Calculated properties

At the r2SCAN level, Pt5As (space group C2/m) shows a minimum platinum–arsenic bond distance d_min of 2.47 Å.
At the r2SCAN level, orthorhombic Ti2Nb3Zn3 (space group Pmmm) shows a mean Bader charge on titanium atoms of 1.06 e, a mean Bader charge on niobium atoms of 0.09 e and a mean Bader charge on zinc atoms of -0.80 e.